Task: estimate the HSE result for Au2 Ca1 In1 in P6_3/mmc, #194.
Answer: theoretical band gap 0.00 eV

Task: estimate the HSE result for a substitutional bromine impurity at the iodine site (Br_I) in a sheet of I2 S2 Zr1 (on 1 of 12 sublattice sites).
Answer: ionization potential 6.75 eV

Task: estimate the r²SCAN result for the Bi2 Co2 Sc1 Ta1 (100) surface in Pmn2_1, #31 (4.3 Å slab).
Answer: mean distance to the nearest neighbour 2.405 Å, distance between the film's outermost nuclei 2.857 Å and shortest distance between two atoms 2.251 Å

Task: estimate the LDA result for the (001) surface of CuNiSbS3 in P212121 (12.1 Å film).
Answer: electron affinity 4.64 eV

Task: estimate the HSE03 result for a two-dimensional (2D) nanosheet of Cl3 Li1 Zn1 in Cmc2_1, #36 (2-layer-thick film).
Answer: electron affinity 2.75 eV

Q: What does r2SCAN+rVV10 give for Nb substituting for Zr (site 2 of 2) in Zr3Ni4Bi2Sb2 in Fmm2 (1 in 9)?
A: The substitution energy is 1.71 eV.

Q: What does LDA give for the (100) surface of In5PAs3Sb in Imm2 (8.7 Å film)?
A: The electron affinity is 4.32 eV.

Task: estimate the r²SCAN result for a neutral Si vacancy (site 1 of 3) in Ge3Si3C2 in Pmm2 (32-atom cell).
Answer: mean outward shift of the defect site's first shell of neighbours -0.284 Å and largest shift of a host atom 0.389 Å

Task: estimate the PET-MAD-S 1.6 (machine-learned potential) result for Br6 Fr2 Nb1 in Fm-3m, #225.
Answer: volume 35.7 Å³ per atom

Q: What does GGA-PBEsol give for a substitutional calcium impurity at the titanium site (Ca_Ti) in ramsdellite TiO2 (doped with 6.25% calcium)?
A: The lattice constant a is 9.468 Å, the lattice constant b is 2.989 Å, the lattice constant c is 4.963 Å, the mean distance from the doped site to its 6 nearest neighbours is 2.235 Å and the change in volume per atom is 3.708 %.

Q: What does HSE give for Np1 P1 in Pm-3m, #221?
A: The density of states within about 0.4 eV of the Fermi level is 0.655 states/eV per atom, the spin polarisation near the Fermi level is 76.28 % and the largest spin moment on one atom is 3.540 μB.
In experiments on Np1 P1 (NaCl type, Fm-3m), the ordered moment is 1.8 μB (for Np, smaller of two moments in 3+3- structure).

Task: estimate the GGA-PBEsol result for Nb8 Ta3 in C2/m, #12 (remark: without LO-TO splitting).
Answer: highest zone-center phonon frequency 205 cm⁻¹

Task: estimate the r²SCAN result for a neutral vacancy on the oxygen sublattice (V_O) in Li1 O6 Sr3 Ta1 in R-3c, #167 (supercell size: 44 atoms).
Answer: mean outward shift of the defect site's first shell of neighbours 0.004 Å and largest shift of a host atom 0.178 Å

Task: estimate the r²SCAN result for a neutral gold self-interstitial (Au_i) in Au1 La1 Y1 Zn1 in P4mm, #99 (supercell size: 32 atoms).
Answer: largest shift of a host atom 1.363 Å

Task: estimate the HSE result for a substitutional sulfur impurity at the oxygen site (S_O) (4-fold site) in Cu2 O4 Si1 Zn1 in C2/m, #12 (on 1 of 16 sublattice sites) (remark: doubtful: it includes the strain energy of another functional's geometry).
Answer: substitution energy 3.59 eV

Q: What does mTASK give for a substitutional rhenium impurity at the tantalum site (Re_Ta) in wolframite-type ScTaO4 in P2/c, #13 (on 1 of 4 sublattice sites) (remark: doubtful: differences from other cells or methods may come from unequal k-meshes, smearings or other settings)?
A: The largest spin moment on one atom is 1.816 μB.

Q: What does SG4 give for neutral antisite aluminum on the palladium sublattice (Al_Pd) (next to 4 Pd and 8 Pt) in Al1 Pd3 Pt4 in I4/mmm, #139 (32-atom supercell, elemental reference states) (remark: doubtful: it includes the strain energy of another functional's geometry)?
A: The formation energy is -2.26 eV.

Task: estimate the AM05 result for a substitutional cadmium impurity at the aluminum site (Cd_Al) (site 1 of 3) in Ag1 Al5 in P4/mmm, #123 (on 1 of 20 sublattice sites).
Answer: density of states within about 0.4 eV of the Fermi level 0.392 states/eV per atom

Task: estimate the GGA-PBEsol result for LaPtInGa2 in P4/nmm.
Answer: density of states within about 0.2 eV of the Fermi level 0.442 states/eV per atom

Task: estimate the MACE-MPA-0 (machine-learned potential) result for Ca3Mg3Pd5AuGa6 in C2/m (close pair).
Answer: interaction energy of the pair (negative for attraction) -0.024 eV

Task: estimate the MACE-MPA-0 (machine-learned potential) result for the Co2 Ga2 Y1 (100) surface in P4/nmm, #129 (4.0 Å slab).
Answer: surface energy 1.12 J/m²

Q: What does HSE give for a (001) slab of N1 Th1 (≈13 Å thick, Th → Ti substitution at the outermost Th sites)?
A: The density of states within about 0.2 eV of the Fermi level is 0.566 states/eV per atom.

Task: estimate the r²SCAN result for a substitutional gold impurity at the platinum site (Au_Pt) in Ca2 Pt3 Rh1 in R-3m, #166 (on 1 of 12 sublattice sites).
Answer: density of states within about 0.4 eV of the Fermi level 0.514 states/eV per atom

Task: estimate the TM result for Se substituting for Cl (4-fold site) in RbAuCl4 in C2/c (1 in 24).
Answer: net spin moment of the cell 1 μB and largest spin moment on one atom 0.526 μB